Simulation summary

[r2SCAN] Ca2Ta2O7 [C2/m]: net magnetic moment μ = 0.0 Bohr magnetons per atom